orthorhombic Ba4P2O (Cmce, No. 64), (110) surface plane, 9.7 Å thick film / r2SCAN / electron affinity χ 1.31 eV
orthorhombic CsTe (Pbam, No. 55), bismuth replacing tellurium, 1 in every 16 substituted / PBEsol / net spin magnetisation per cell 0.986 Bohr magnetons / maximum atom-resolved spin moment 0.244 Bohr magnetons
Cu3Au-type Ni3Pt, iron replacing nickel, 1 in every 24 substituted / HSE06 (remark: doubtful: the cell isn't fully relaxed) / ΔE_sub -1.20 eV
trigonal ordered Hf0.5Zr0.5As0.5P0.5 (P-3m1, No. 164) / MACE-MPA-0 (machine-learned potential) / lowest zone-center optical phonon frequency (negative if imaginary) 80.96 cm-1
trigonal NaRbTeBr6 (P312, No. 149), neutral interstitial rubidium, 27-atom host supercell / LDA / theoretical max. energy gap near EF 2.077 eV / theoretical occupied-unoccupied gap 0.000 eV
orthorhombic ZnTiZr4 (Cmmm, No. 65), (010) surface plane, 12.9 Å thick film / PBEsol+DMFT / theoretical VBM–CBM gap 0.00 eV
hexagonal Ni3Ti3GeSi2 (P-62m, No. 189), (10-10) surface plane, 5.3 Å thick film / LDA / theoretical VBM–CBM gap 0.00 eV
Ti2GaC (R-3m), (11-20) surface, 9.1 Å film / MS1 / WF 3.25 eV
In2S3 (Fddd), (010) surface, 5.4 Å film / HSE06 / surface energy σ 0.11 J/m^2
orthorhombic CuAu14Ge (Amm2, No. 38), neutral gold vacancy defect (site 3 of 7), 32-atom host supercell / r2SCAN / DOS within ~0.4 eV of EF 0.296 states/eV per atom
tetragonal Zn2Rh4HfMg (P4/mmm, No. 123), neutral zinc vacancy defect (site 2 of 2), 32-atom host supercell / r2SCAN / average outward breathing displacement of the defect's nearest neighbours 0.008 Å / largest host-atom relaxation distance 0.034 Å
tetragonal ScSr2O3Cl (P4/nmm, No. 129), (100) surface plane, 6.1 Å thick film / HSE06 / mean NN distance 2.269 Å / film thickness (nucleus to nucleus) 4.285 Å / minimum distance between any two atoms 1.963 Å
orthorhombic Mg2BaTeS2 (Immm, No. 71) / rVV10+SOC (remark: doubtful: it includes the strain energy of another functional's geometry) / ΔH_mix relative to BaMg2S3 (Immm) and BaMg2Te3 (Immm) 12.78 meV/atom
Cs2KIrF6 (Fm-3m) / PET-MAD-S 1.6 (machine-learned potential) / mean atomic volume 18.9 Å³ per atom
rhombohedral LaNaSe2 (R-3m, No. 166), (10-10) surface plane, 12.5 Å thick film / PBEsol / surface energy σ 0.84 J/m^2
orthorhombic Na2CsH3 (Immm, No. 71), (010) surface plane, 9.5 Å thick film / HSE06 / ionisation energy 4.56 eV